B on C's site near the interface of SiO2 on the polar faces of 4H-SiC (6.4 Å into the 4H-SiC from interface 1, the Si face, (0001), of 4H-SiC against SiO2) was studied in TASK (remark: one site in one model; shallow levels aren't counted), where its stable charge state at the VBM of 4H-SiC equals 0.00 e and its q at E_F = E_CBM (4H-SiC) equals -1 e.